Calculated properties

crystal & system & method & remark & result \\
\hline
substitutional fluorine impurity (F_O) in low-density (5.53 g cm⁻³) amorphous InGaZnO4 & averaged over sites & HISS + transition-state theory with r2SCAN prefactors & a learned potential made the glass; not checked against measurements; a lower hop is often missed; one hop doesn't show how mobile it is & log10(rate/s⁻¹) of the lowest-barrier F hop to a new site, q = +1, T = 100 °C -8.0; log10(rate/s⁻¹) of the lowest-barrier F hop to a new site, q = +1, T = 250 °C -2.0; log10(rate/s⁻¹) of the lowest-barrier F hop to a new site, q = +1, T = 400 °C 1.4 \\
amorphous indium gallium zinc oxide (In:Ga:Zn = 1:4:1 in atomic ratio) with interstitial hydrogen & averaged over sites & DD-PBE0 + transition-state theory with r2SCAN prefactors & a learned potential made the glass; not checked against measurements; in r2SCAN it would probably ionise first at some sites & log10 of the hop rate (s⁻¹) for the lowest-barrier H jump between metal atoms, charge state -1, 100 °C 0.6 \\
amorphous indium gallium zinc oxide (In:Ga:Zn = 2:1:1 in atomic ratio) with interstitial hydrogen & averaged over sites & HSE06 + transition-state theory with r2SCAN prefactors & a learned potential made the glass; not checked against measurements; in r2SCAN it would probably ionise first at some sites & log10 of the hop rate (s⁻¹) for the lowest-barrier H jump between metal atoms, charge state -1, 100 °C 2.7 \\
hydrogen interstitial defect in a-In-Ti-O, In/Ti = 5/1 & averaged over sites & DD-PBE0 + transition-state theory with r2SCAN prefactors & a learned potential made the glass; not checked against measurements; in r2SCAN it would probably ionise first at some sites & log10 of the hop rate (s⁻¹) for the lowest-barrier H jump between metal atoms, charge state -1, 100 °C 3.8; log10 of the hop rate (s⁻¹) for the lowest-barrier H jump between metal atoms, charge state -1, 250 °C 6.4; log10 of the hop rate (s⁻¹) for the lowest-barrier H jump between metal atoms, charge state -1, 400 °C 7.9 \\
interstitial H in amorphous In-Ga-Zn oxide (In:Ga:Zn = 3:1:1) & mean over sites & r2SCAN + transition-state theory & a learned potential made the glass; not checked against measurements; in r2SCAN it would probably ionise first at some sites; leaves out hops that are too fast for the theory, which lowers the mean & log10 of the hop rate (s⁻¹) for the lowest-barrier H jump between metal atoms, charge state -1, 250 °C 6.0; log10 of the hop rate (s⁻¹) for the lowest-barrier H jump between metal atoms, charge state -1, 400 °C 7.6 \\
O vacancy capturing one H in amorphous In-Si-O (In:Si = 5:1) & averaged over sites & HSE06 + transition-state theory with r2SCAN prefactors & a learned potential made the glass; not checked against measurements; in r2SCAN it would probably ionise first at some sites & common logarithm of the jump frequency in s⁻¹, lowest-barrier step from H on a metal to a hydroxyl group, charge +1, 100 °C -1.9; common logarithm of the jump frequency in s⁻¹, lowest-barrier step from H on a metal to a hydroxyl group, charge +1, 250 °C 2.4; common logarithm of the jump frequency in s⁻¹, lowest-barrier step from H on a metal to a hydroxyl group, charge +1, 400 °C 4.8 \\
O-site Cl dopant in amorphous InGaZnO (In/Ga/Zn = 3/2/1) & averaged over sites & HSE06 + transition-state theory with r2SCAN prefactors & a learned potential made the glass; not checked against measurements; a lower hop is often missed; one hop doesn't show how mobile it is & log10(rate/s⁻¹) of the lowest-barrier Cl hop to a new site, q = +1, T = 100 °C -10.7; log10(rate/s⁻¹) of the lowest-barrier Cl hop to a new site, q = +1, T = 250 °C -3.8; log10(rate/s⁻¹) of the lowest-barrier Cl hop to a new site, q = +1, T = 400 °C 0.0 \\
O vacancy capturing one H in amorphous In-Ge-O (In:Ge = 5:1) & averaged over sites & HSE06 + transition-state theory with r2SCAN prefactors & a learned potential made the glass; not checked against measurements; in r2SCAN it would probably ionise first at some sites & log10 of the hop rate (s⁻¹) for the lowest-barrier H jump between metal atoms, charge state +1, 100 °C -6.5; log10 of the hop rate (s⁻¹) for the lowest-barrier H jump between metal atoms, charge state +1, 250 °C -1.0; log10 of the hop rate (s⁻¹) for the lowest-barrier H jump between metal atoms, charge state +1, 400 °C 2.0 \\
amorphous indium hafnium zinc oxide (In:Hf:Zn = 3:1:2 in atomic ratio) with interstitial hydrogen & averaged over sites & HSE06 + transition-state theory with r2SCAN prefactors & a learned potential made the glass; not checked against measurements & order of magnitude (log10) of the per-second rate at which the proton moves to another O by its lowest-barrier hop at 100 °C, charge state +1 5.3; order of magnitude (log10) of the per-second rate at which the proton moves to another O by its lowest-barrier hop at 250 °C, charge state +1 7.5 \\
interstitial N2 in amorphous In-Ga-O (In:Ga = 2:1) & mean of void-adjacent sites & HISS + transition-state theory with r2SCAN prefactors & a learned potential made the glass; not checked against measurements; a lower hop is often missed; one hop doesn't show how mobile it is & lg of the lowest-barrier N2 hop rate in s⁻¹ at 100 °C and charge 0 -18.2; lg of the lowest-barrier N2 hop rate in s⁻¹ at 250 °C and charge 0 -9.4; lg of the lowest-barrier N2 hop rate in s⁻¹ at 400 °C and charge 0 -4.6 \\
interstitial O in amorphous In-Ga-Zn oxide (In:Ga:Zn = 3:1:2) & mean over sites & HISS + transition-state theory with r2SCAN prefactors & a learned potential made the glass; not checked against measurements; it may sooner change its charge at some sites; a lower hop is often missed; leaves out hops that are too fast for the theory, which lowers the mean & log10 k_hop for the excess oxide ion by its lowest-barrier hop, k in s⁻¹, q = -2, 100 °C 2.8; log10 k_hop for the excess oxide ion by its lowest-barrier hop, k in s⁻¹, q = -2, 250 °C 5.7; log10 k_hop for the excess oxide ion by its lowest-barrier hop, k in s⁻¹, q = -2, 400 °C 7.3 \\
O vacancy capturing one H in amorphous In-Al-O (In:Al = 2:1) & averaged over sites & HSE06 (relaxed in HSE06) + transition-state theory with r2SCAN prefactors & a learned potential made the glass; not checked against measurements & common logarithm of the jump frequency in s⁻¹, lowest-barrier step from H on a metal to a hydroxyl group, charge +1, 100 °C -0.3; common logarithm of the jump frequency in s⁻¹, lowest-barrier step from H on a metal to a hydroxyl group, charge +1, 250 °C 3.5; common logarithm of the jump frequency in s⁻¹, lowest-barrier step from H on a metal to a hydroxyl group, charge +1, 400 °C 5.7 \\
oxygen vacancy in amorphous In–Ga–Zn–O (In:Ga:Zn = 5:1:6) & averaged over sites & DD-PBE0 + transition-state theory with r2SCAN prefactors & a learned potential made the glass; not checked against measurements; only 12 of 28 sites gave a value; in r2SCAN it would probably ionise first at most sites; a larger cell would probably lower r2SCAN's barrier at most sites & log10 rate constant (s⁻¹) at 100 °C for the lowest-barrier vacancy migration step, q = 0 -12.0; log10 rate constant (s⁻¹) at 250 °C for the lowest-barrier vacancy migration step, q = 0 -4.6; log10 rate constant (s⁻¹) at 400 °C for the lowest-barrier vacancy migration step, q = 0 -0.5 \\
amorphous indium gallium zinc oxide (In:Ga:Zn = 2:1:3 in atomic ratio) with interstitial hydrogen & averaged over sites & HSE06 + transition-state theory with r2SCAN prefactors & a learned potential made the glass; not checked against measurements; leaves out hops that are too fast for the theory, which lowers the mean & order of magnitude (log10) of the per-second rate at which the proton moves to another O by its lowest-barrier hop at 250 °C, charge state +1 8.2; order of magnitude (log10) of the per-second rate at which the proton moves to another O by its lowest-barrier hop at 400 °C, charge state +1 9.3 \\
hydrogen interstitial defect in a-Sn-Zn-O, Sn/Zn = 1/1 & averaged over sites & HSE06 (relaxed in HSE06) + transition-state theory with r2SCAN prefactors & a learned potential made the glass; not checked against measurements & order of magnitude (log10) of the per-second rate at which the proton moves to another O by its lowest-barrier hop at 100 °C, charge state +1 5.0; order of magnitude (log10) of the per-second rate at which the proton moves to another O by its lowest-barrier hop at 250 °C, charge state +1 7.3; order of magnitude (log10) of the per-second rate at which the proton moves to another O by its lowest-barrier hop at 400 °C, charge state +1 8.6 \\
V_O in a-In-Y-O (In:Y = 5:1) & averaged over sites & r2SCAN + transition-state theory & a learned potential made the glass; not checked against measurements & log10 rate constant (s⁻¹) at 100 °C for the lowest-barrier vacancy migration step, q = +2 4.4; log10 rate constant (s⁻¹) at 250 °C for the lowest-barrier vacancy migration step, q = +2 6.9; log10 rate constant (s⁻¹) at 400 °C for the lowest-barrier vacancy migration step, q = +2 8.2 \\
oxygen vacancy in amorphous Ga–Sn–Zn–O (Ga:Sn:Zn = 1:2:4) & averaged over sites & DD-PBE0 + transition-state theory with r2SCAN prefactors & a learned potential made the glass; not checked against measurements; in r2SCAN it would probably ionise first at most sites; a larger cell would probably lower r2SCAN's barrier at most sites & log10 rate constant (s⁻¹) at 100 °C for the lowest-barrier vacancy migration step, q = 0 -6.6; log10 rate constant (s⁻¹) at 250 °C for the lowest-barrier vacancy migration step, q = 0 -0.7; log10 rate constant (s⁻¹) at 400 °C for the lowest-barrier vacancy migration step, q = 0 2.6 \\